Computed values

We ran PBEsol on the (110) facet of Hf5Ru4Zn in P4/mmm, #123 (t_film = 9.1 Å) and found that its work function φ is 4.42 eV.
When the (101) facet of Sc8InS4 in I4/m, #87 (t_film = 3.4 Å) is calculated with MVS, the work function φ is 3.02 eV.
When the (110) surface of ZrTiCoPd in P4mm (6.3 Å film) is calculated with PBEsol, the work function φ is 3.96 eV.
When the (11-20) surface of CoNiAl6 in R3m (6.9 Å film) is calculated with BEEF-vdW, the work function φ is 4.34 eV.
We ran AM05 on the (100) facet of Fe2RhAu in I4/mmm, #139 (t_film = 7.6 Å) and found that its work function φ is 4.52 eV.
We ran HSE06 on the (10-10) facet of Mg2Lu Laves phase (t_film = 10.2 Å) and found that its work function φ is 3.49 eV.
When the (110) facet of Sc3Zn2In in P4/mmm, #123 (t_film = 11.7 Å) is calculated with LDA, the work function φ is 4.07 eV.
When the (100) surface of Ni7In3 in C2/m (19.5 Å film) is calculated with r2SCAN, the work function φ is 4.36 eV.
When the (10-10) facet of Fe7GaAl4 in P-3m1, #164 (t_film = 7.0 Å) is calculated with HSE06 (remark: doubtful: the cells may differ in a second way, such as a distortion that only some of them made, so their differences needn't come from the stated change), the work function φ is 4.29 eV.
When the (001) surface of Sc6Ag5Sn in Immm (21.7 Å film) is calculated with HSE06, the work function φ is 3.70 eV.
We ran HSE06 on the (100) facet of IrZn8 in I4/mmm, #139 (t_film = 12.2 Å) and found that its work function φ is 3.86 eV.
When the (10-10) facet of Y3Au2Ag3 in P-62m, #189 (t_film = 12.8 Å) is calculated with r2SCAN, the work function φ is 3.50 eV.
When the (100) surface of Ta2PtPd4 in C2/m (4.4 Å film) is calculated with PBEsol, the work function φ is 4.60 eV.
When the (110) facet of Ba3SrCa2 in P4/mmm, #123 (t_film = 13.2 Å) is calculated with vdW-DF3-opt2, the work function φ is 2.60 eV.
When the (110) surface of W3Mo2Ge2Si8 in C2/m (7.8 Å film) is calculated with r2SCAN+D3(BJ)+SOC, the work function φ is 4.52 eV.
When a 2D form of TiSe2 (titanium(IV) selenide) in R-3m, #166 (3-layer-thick film) is calculated with N12 (remark: doubtful), the work function φ is 5.12 eV.